Computed values

Within PBEsol, a neutral missing boron atom (v_{B}) in AlBN2 (P-4m2) (32-atom cell, from the pure elements) (remark: doubtful: the cell, or its vacuum, may be too small for this result) is found to have a formation enthalpy of 6.62 eV.
Within r2SCAN+rVV10, a neutral missing oxygen atom (v_{O}) (site 2 of 4) in Cu2ZnO4 (R3m) (28-atom cell, from the pure elements) is found to have a formation enthalpy of 0.51 eV.
Within PET-MAD-S 1.6 (machine-learned potential), a neutral Al vacancy in Ti2MoAlC2 (P63mc) (48-atom cell, from the pure elements) is found to have a formation enthalpy of 2.96 eV.
A neutral missing sulfur atom (Va_{S}) in VPdS2 (P-6m2) (36-atom cell, from the pure elements) was studied in r2SCAN, where its formation enthalpy equals 3.21 eV.
Within PET-OMat-S (machine-learned potential), a neutral Ta vacancy (15-fold site) in Ta4IrC2 (P21/m) (28-atom cell, from the pure elements) is found to have a formation enthalpy of 3.44 eV.
A neutral zinc-on-silver antisite (Zn_{Ag}) in BaAgZn2 (R-3m) (32-atom cell, from the pure elements) was studied in BEEF-vdW (remark: doubtful: it includes the strain energy of another functional's geometry), where its formation enthalpy equals -0.10 eV.
Within MACE-MPA-0 (machine-learned potential), a neutral missing arsenic atom (v_{As}) in CaCuAs (P-6m2) (24-atom cell, from the pure elements) is found to have a formation enthalpy of 3.42 eV.
A neutral tellurium-on-arsenic antisite (Te_{As}) in Pd7ZnAs2Te2 (I4/mmm) (24-atom cell, from the pure elements) was studied in HSE06 (remark: doubtful: it includes the strain energy of another functional's geometry), where its formation enthalpy equals -0.05 eV.
A neutral hafnium interstitial (Hf_{i}) in Hf2NbAl (Cmcm) (32-atom cell, from the pure elements) was studied in SOGGA11 (remark: doubtful: it includes the strain energy of another functional's geometry), where its formation enthalpy equals 4.87 eV.
A neutral missing thallium atom (v_{Tl}) (site 2 of 2) in FrTl3I4 (Cmmm) (32-atom cell, from the pure elements) was studied in PBEsol, where its formation enthalpy equals 1.62 eV.
A neutral germanium-on-carbon antisite (Ge_{C}) (site 2 of 2) in Ge3Si2C3 (Fmm2) (40-atom cell, from the pure elements) was studied in r2SCAN, where its formation enthalpy equals 0.45 eV.
Within vdW-DF2, neutral interstitial fluorine (F_{i}) in ordered CsBr0.6I0.4 (C2/m) (30-atom cell, from the pure elements) (remark: doubtful: it includes the strain energy of another functional's geometry) is found to have a formation enthalpy of -1.55 eV.
Within HSE06, a neutral Sn vacancy in HgSnSe (Cmme) (24-atom cell, from the pure elements) (remark: doubtful: it includes the strain energy of another functional's geometry) is found to have a formation enthalpy of 0.76 eV.
Within r2SCAN, a neutral missing hafnium atom (v_{Hf}) in CaHfCu4Al2 (P-6m2) (32-atom cell, from the pure elements) (remark: doubtful) is found to have a formation enthalpy of 2.32 eV.
A neutral missing tellurium atom (v_{Te}) (site 3 of 5) in Zr2Pd3Te10 (P-1) (30-atom cell, from the pure elements) was studied in MACE-MPA-0 (machine-learned potential) (remark: doubtful: it includes the strain energy of another functional's geometry), where its formation enthalpy equals 0.29 eV.
Within r2SCAN-L, a neutral Ca vacancy (next to 12 Al, 1 Ca and 3 La) in Ca3LaAl8 (R3m) (48-atom cell, from the pure elements) (remark: doubtful: it includes the strain energy of another functional's geometry) is found to have a formation enthalpy of 1.70 eV.
Within PET-OMat-S (machine-learned potential), a neutral zinc-on-selenium antisite (Zn_{Se}) (site 1 of 3) in Cd2Zn4S3Se3 (P3m1) (48-atom cell, from the pure elements) is found to have a formation enthalpy of 3.80 eV.
A neutral rhodium-on-ruthenium antisite (Rh_{Ru}) in TaRu2Rh (P4/mmm) (32-atom cell, from the pure elements) was studied in HSE06 (remark: doubtful: it includes the strain energy of another functional's geometry), where its formation enthalpy equals -0.78 eV.
A neutral O interstitial in Pt5Ag7 (Pm) (36-atom cell, Pt-rich) was studied in TM (remark: doubtful: it includes the strain energy of another functional's geometry), where its formation enthalpy equals 1.08 eV.
Within r2SCAN+D3(BJ), a neutral Zr-on-Te antisite in a sheet of ZrTeS4 (36-atom cell, from the pure elements) is found to have a formation enthalpy of -5.64 eV.
A neutral missing molybdenum atom (v_{Mo}) in W2Mo2Ir3Pt (Pmm2) (32-atom cell, from the pure elements) was studied in HSE06 (remark: doubtful: it includes the strain energy of another functional's geometry), where its formation enthalpy equals 3.74 eV.
Neutral interstitial hydrogen (H_{i}) in SrRhO6At (P312) (27-atom cell, from the pure elements) was studied in HSE06 (remark: doubtful: it includes the strain energy of another functional's geometry), where its formation enthalpy equals 2.61 eV.
Within r2SCAN+rVV10, a neutral zinc-on-cadmium antisite (Zn_{Cd}) (site 1 of 2) in MgCd2Zn3Se6 (Cm) (36-atom cell, from the pure elements) (remark: doubtful: it includes the strain energy of another functional's geometry) is found to have a formation enthalpy of -0.16 eV.
A neutral Al-on-P antisite in Ga2Al3PAs4 (R3m) (70-atom cell, from the pure elements) was studied in r2SCAN+D3(BJ)-ATM, where its formation enthalpy equals 3.35 eV.